DFT results

| Compound | Space group | Theory | Result |
|---|---|---|---|
| Mo4Co3NiGe4 | Pm | r²SCAN | mean distance from Co to its 4 nearest neighbours 2.326 Å; mean distance from Ni to its 4 nearest neighbours 2.323 Å |
| Yb2Co3NiSi4 | C222 | GGA-PBEsol | mean distance from Co to its 4 nearest neighbours 2.244 Å |
| monoclinic Ta₄Co₃IrGe₄ | Pm | r²SCAN | mean distance from Co to its 4 nearest neighbours 2.365 Å; mean distance from Ir to its 4 nearest neighbours 2.462 Å |
| triclinic La₂CoNiO₅ | P-1 | HSE | mean distance from Co to its 4 nearest neighbours 1.961 Å |